Mg₂MnB₆ (space group C2/m, No. 12) by r²SCAN → mean density of states in a window of roughly ±0.2 eV centred on EF 0.204 states/eV per atom, spin polarization near the Fermi level 14.37 %, maximum local spin moment 3.432 μB